DFT results

Compound  Symmetry  System  Method  Remark  Result
AcCuOTe  P4/nmm  +2% biaxial strain in the (001) plane  DD-RSH-CAM  -  calculated smallest direct gap 2.607 eV
TaSbO5  P4/nmm, no. 129  -  HSE06 hybrid DFT  -  calculated smallest direct gap 4.450 eV
CdAgZn  P-6m2, no. 187  -  PET-MAD-S 1.6 (machine-learned potential)  without LO-TO splitting  highest zone-center phonon frequency 168 cm⁻¹
Zr2ZnAl3  R-3m  -  PET-MAD-S 1.6 (machine-learned potential)  -  lowest optical phonon at the zone centre (negative if imaginary) 125.8 cm⁻¹
YAl3O6  R-3, no. 148  -  DFT (PBEsol)  -  elastic constant C33 299.1 GPa; elastic constant C44 70.76 GPa; highest zone-centre vibration of the computed cell 699.8 cm⁻¹; Poisson's ratio (Hill average) 0.255; longitudinal speed of sound in a polycrystal 8.664 km/s; transverse speed of sound in a polycrystal 4.966 km/s
BaHfAs2O8  C2/m, no. 12  -  r2SCAN+D3(BJ)-ATM  without LO-TO splitting  highest zone-center phonon frequency 961 cm⁻¹
Ta2Rh2In  I4/mmm, no. 139  -  DFT (PBEsol)  -  density of states within about 0.4 eV of the Fermi level 0.683 states/eV per atom
K3Mg2F7  I4/mmm, no. 139  -  DFT (PBEsol)  -  static dielectric constant 6.9